Computed values

Crystal; Symmetry; Case; Method; Remark; Energy of formation [eV]
AgTlI2 (silver thallium iodide); I4/mcm, tetragonal; neutral vacant Tl site (VTl), relative to the pure elements, supercell of 32 atoms; vdW-DF-C09; doubtful: it includes the strain energy of another functional's geometry; 1.97
ordered Ga0.8Al0.2As0.4Sb0.6; Cm, monoclinic; neutral vacant Ga site (VGa) (next to 1 As and 3 Sb), relative to the pure elements, supercell of 30 atoms; HSE06; doubtful: it includes the strain energy of another functional's geometry; 3.20